Calculated properties

We ran HISS on a single N-for-O substitution in an amorphous oxide with cation composition In:Ga:Zn = 1:2:1 (at an O site originally bonded to Zn at 1.87 Å, Zn at 1.91 Å, In at 1.99 Å, Fermi level at the conduction band minimum, against ½N2 and ½O2) (remark: a learned potential made the glass; not checked against measurements, and a related check on crystals missed; a single hole may be bound too weakly; one site in one model; includes a lasting rearrangement of the glass) and found that its ΔEf (charge 0) is 4.23 eV.

When the reaction [C2H3O2]* + Ti(NMe2)4 → NMe2* + [C2H3O2]Ti(NMe2)3 (Ti(NMe2)4 = tetrakis(dimethylamido)titanium) at a full inhibitor layer of acetic acid (bound by AcOH + NH2* → C2H3O2* + NH3; 4.3 per nm²), less one molecule per cell, on amorphous Si3N4 with 4.3 NH2 and 4.3 NH per nm² (1.16 nm² cell, gas at 10 Pa) is calculated with transition-state theory on r²SCAN+rVV10 (remark: not checked against measurements; its edge-sharing tetrahedra may be unusually reactive; one patch of a glass that a learned potential made; the slab has a lower form; with estimated vibrations), the log10 of the net turnover frequency in s⁻¹ at 150 °C, neglecting competing reactions is -27.6, the log10 of the net turnover frequency in s⁻¹ at 250 °C, neglecting competing reactions is -23.1 and the log10 of the net turnover frequency in s⁻¹ at 350 °C, neglecting competing reactions is -20.1.

When the initial uptake of trichloro(cyclopentadienyl)hafnium after the inhibitor aniline (100 Pa; a layer with a one-molecule gap in each cell wherever it stays) on clean Cu(111) vs. amorphous SiO₂ with 4.1 OH/nm² (precursor at 10 Pa) is calculated with transition-state theory on r²SCAN+rVV10 (no better than guessing on published processes) (remark: this method missed its lab check on sticking probabilities; first steps on ideal surfaces, not a film's selectivity; one patch of a glass that a learned potential made; the limits are for a further step that takes 1 s or no time; the slab has a lower form; this approach missed its lab check on selectivity; uptake on Cu(111) may be too low; uptake on SiO2 may be too low), the lower bound on log10 of the ratio of uptake rates, Cu(111) to SiO₂, at 350 °C is -4.8 and the upper bound of log_10(r_Cu(111)/r_SiO₂), r = uptake rate, at 350 °C is 2.8.

We ran binary-encounter-Bethe (BEB) theory on Hartree-Fock orbitals with an ωB97M-V threshold on gaseous InMe(CF3) (name: methyl(trifluoromethyl)indium) (remark: not checked against measurements) and found that its total electron impact ionisation cross-section at 8 eV is 0.0171 Å², its total electron impact ionisation cross-section at 10 eV is 0.295 Å², its total electron impact ionisation cross-section at 12 eV is 0.665 Å², its total electron impact ionisation cross-section at 15 eV is 1.30 Å², its total electron impact ionisation cross-section at 20 eV is 2.93 Å² and its total electron impact ionisation cross-section at 30 eV is 6.03 Å².

We ran scalar-relativistic LDA on an isolated pair of neutral K and Ba atoms (lowest electronic state found, relative to the separate atoms) (remark: not checked against measurements) and found that its pair interaction energy at an interatomic distance of 2 Å is 6.925 eV, its pair interaction energy at an interatomic distance of 2.2 Å is 3.780 eV, its pair interaction energy at an interatomic distance of 2.4 Å is 2.145 eV, its pair interaction energy at an interatomic distance of 2.6 Å is 1.281 eV, its pair interaction energy at an interatomic distance of 2.8 Å is 0.780 eV and its pair interaction energy at an interatomic distance of 3 Å is 0.456 eV.

We ran HSE06-D3(BJ)//r²SCAN+rVV10 on a neutral In atom on Al's site in clean AlN(0001)-(2×2) surface with Al adatoms (1.00 nm² cell) (remark: r2SCAN+rVV10 missed its lab check) and found that its segregation energy from the fifth atomic layer to an adatom's place (negative if favourable) is -3.73 eV, its segregation energy from the fifth atomic layer to the top atomic layer (a site that bears an adatom) (negative if favourable) is -1.81 eV, its segregation energy from the fifth atomic layer to the top atomic layer (a threefold site) (negative if favourable) is -1.70 eV and its segregation energy from the fifth atomic layer to the third atomic layer (negative if favourable) is -0.01 eV.

We ran optB88-vdW//rev-vdW-DF2 on the reaction Mo((CH3)3CN)2(N(CH3)2)2(g) + 6 AlH3(N(CH3)3)(g) → Mo(s) + 6 AlH2(N(CH3)2)(g) + 4 N(CH3)3(g) + 3 C2H6(g) (remark: this method missed its lab check, putting depositions too far uphill) and found that its ΔE_elec of reaction is 1.06 eV, its ΔG_rxn (200 °C, each gas at 1 bar) is -3.47 eV, its ΔG_rxn (300 °C, each gas at 1 bar) is -4.40 eV and its ΔG_rxn (400 °C, each gas at 1 bar) is -5.32 eV.

We ran rev-vdW-DF2 on B diffusion into the Rh(111) surface (1.8 B atoms/nm², from its most stable site up to 2.15 Å deep to that 2.15 to 4.3 Å deep) (remark: not checked against measurements) and found that its effective barrier for the overall process, ZPE not included is 2.95 eV, its ZPE correction to the activation energy is 0 eV and its pre-exponential factor at 300 °C is 7e+12 s⁻¹.

When gaseous GaMe2(NHtBu) (name: (tert-butylamido)dimethylgallium) is calculated with ωB97X-D3(BJ), the Ga(center)–C(ligand) distance is 1.966 angstrom, the d(Ga–N) is 1.829 angstrom, the C–Ga–C interatomic angle is 123 °, the smallest ∠(C–Ga–N) is 113 ° and the largest angle subtended at Ga by C and N is 124 °.

We ran transition-state theory on r²SCAN+rVV10 with RPBE's prefactor on a single molybdenum adatom on Co(0001) whose surface layer is a quarter Sn (remark: not checked against measurements; the adatom is metastable, as it's lower once it enters or rearranges the surface; the added element's arrangement is assumed) and found that its hop frequency per pathway in the easiest direction at 25 °C is 0.0012 s⁻¹, its hop frequency per pathway in the easiest direction at 100 °C is 1.4 s⁻¹, its hop frequency per pathway in the easiest direction at 250 °C is 4400 s⁻¹ and its hop frequency per pathway in the easiest direction at 400 °C is 380000 s⁻¹.

We ran DFT (r2SCAN) on an O atom (bonded to 4 Ga; 3.62 Å from the defect) at interstitial H (charge -1; as H on metal; nearest metals Ga at 1.6 Å, Ga at 2.8 Å, Ga at 2.9 Å, Ga at 3.0 Å and Ga at 3.2 Å) in amorphous Ga₂O₃ (remark: not checked against measurements; a learned potential made the glass; usually not the lowest form at this charge; without the cell's charged background, about 0.2 eV higher per unit of positive charge; with the core hole its sign may differ) and found that its O 1s binding energy shift in the initial-state approximation, relative to the O mean in the pristine film is 0.05 eV and its initial-state ΔBE(O 1s) vs. the same atom without the defect is -0.26 eV.

When the fcc Ir Σ11 (113)[11̄0] symmetric tilt GB with Cu at the boundary (substituting for Ir, 2.72 solute atoms per nm²) is calculated with r²SCAN + Landauer transport (remark: this method missed its lab check on pure metals' clean boundaries; may not be converged), the solute contribution to the specific grain boundary resistance is 0.143 fΩ m², the Sharvin-corrected specific resistance is 0.428 fΩ m², the mean electron reflection probability is 46.6 % and the G/A (Landauer) is 1.089 ×10¹⁵ S/m².

When cyclo-C(CH₂CH₃)CH₂CH₂CH₂CH₂CH₂ adsorbed on Ru(101̄5) is calculated with r²SCAN+rVV10//rev-vdW-DF2 (remark: the same calculation in rev-vdW-DF2 missed its lab check), the ΔEf [CH₄(g)/H₂(g) reference] is 4.72 eV.

We ran DFT (r2SCAN) on the phosphorus–vacancy pair (E center) in diamond-cubic germanium [Fd3̄m, cubic] (at the measured lattice, charge -3) (remark: such values missed their lab check; one k-point can split like atoms by about 0.3 eV) and found that its initial-state Ge 2p core-level binding energy shift relative to the pristine crystal for an atom 2.5 Å from the defect center is -0.99 eV, its Ge 2p binding-energy shift from the defect-free crystal in the initial-state approximation (average of 2 atoms 2.6 Å from the defect center) is -1.12 eV, its Ge 2p binding-energy shift from the defect-free crystal in the initial-state approximation (average of 3 atoms 3.0 Å from the defect center) is -0.26 eV, its Ge 2p binding-energy shift from the defect-free crystal in the initial-state approximation (average of 4 atoms 4.0 Å from the defect center) is -0.71 eV, its Ge 2p binding-energy shift from the defect-free crystal in the initial-state approximation (average of 2 atoms 4.1 Å from the defect center) is -0.74 eV and its Ge 2p binding-energy shift from the defect-free crystal in the initial-state approximation (average of 3 atoms 4.9 Å from the defect center) is -0.74 eV.

We ran PBE0-D3(BJ) on the gas-phase reaction [CdEt2]2 → 2 CdEt2 (remark: not checked against measurements; the dimer is a loose pair) and found that its dissociation enthalpy ΔH at 298 K is 30.0 kJ/mol and its ΔS of reaction at T = 298 K and p = 1 bar is 186 J/(mol K).

We ran ωB97M(2)//PBE0-D3(BJ) on the gas-phase reaction TeMeCl → TeCl + Me (remark: spin-orbit coupling is treated only roughly) and found that its bond dissociation enthalpy at 298 K is 226.2 kJ/mol.